Formula, Space group, Functional, Calculated energy band gap [eV]
tetragonal Zr₃Os, #121, DFT (r2SCAN), 0.00
NaCuSe, P4/nmm, DD-r2SCANH with spin-orbit coupling, 1.41
cubic TlAcSe₂, #225, hybrid DFT (HSE06), 1.51
ScCo2Ge, Fm-3m, DFT (r2SCAN), 0.00
CsHgSF, C2/m, hybrid DFT (HSE06), 3.70
vacancy-ordered double perovskite rubidium hexachloropalladate, #225, hybrid DFT (HSE06), 2.28
monoclinic ordered Hg₂Br₀.₇₅Cl₀.₂₅, #8, hybrid DFT (HSE06), 1.64
KInS2, P41212, hybrid DFT (HSE06), 3.06